Formula, Case, Theory, Remark, Result
a regular Si-O bond near the interface of SiO2 on Si0.75Ge0.25(001) strained to Si, "0.8 Å into the amorphous SiO2 from interface 1, total charge 0, reaction: Si-O + H2O → Si-OH + H-O", RPBE, one path at one site in one model; the bonds that change differ from those named; not checked against measurements, energy of the initial state relative to the neutral site alone and H2O in the gas 0.49 eV; energy of the transition state relative to the neutral site alone and H2O in the gas 2.45 eV; energy of the final state relative to the neutral site alone and H2O in the gas 1.98 eV
an O vacancy near the interface of HfO2/SiO2 on Si0.5Ge0.5(001) strained to Si, "0.7 Å into the amorphous SiO2 from interface 1, the upper (001) face of Si0.5Ge0.5 against SiO2, total charge 0, reaction: Si-Si + H2O → Si-OH + H-Si", HISS, one path at one site in one model; not checked against measurements, energy of the initial state relative to the neutral site alone and H2O in the gas -0.02 eV; energy of the transition state relative to the neutral site alone and H2O in the gas 0.93 eV; energy of the final state relative to the neutral site alone and H2O in the gas -1.45 eV
a regular Si-O bond near the interface of HfO2/SiO2 on Si(110), "1.0 Å into the amorphous SiO2 from interface 1, the upper (110) face of Si against SiO2, total charge 0, reaction: among the atoms of Si-O + H2O, a step that breaks O-H and forms O-H, O-Hf and Si-O", r²SCAN+rVV10, one path at one site in one model; may include a change elsewhere in the stack; not checked against measurements, energy of the initial state relative to the neutral site alone and H2O in the gas -0.04 eV; energy of the final state relative to the neutral site alone and H2O in the gas 0.29 eV
O vacancy near the interface of SiO2 on the ±c polar faces of 4H-SiC, "5.6 Å into the amorphous SiO2 from interface 2, the C face, (000-1), of 4H-SiC against SiO2, total charge 0, reaction: Si-Si + H2O → Si-OH + H-Si", HISS, one path at one site in one model; an end point may not be fully relaxed; not checked against measurements, energy of the initial state relative to the neutral site alone and H2O in the gas -0.02 eV; energy of the transition state relative to the neutral site alone and H2O in the gas 1.94 eV; energy of the final state relative to the neutral site alone and H2O in the gas -1.37 eV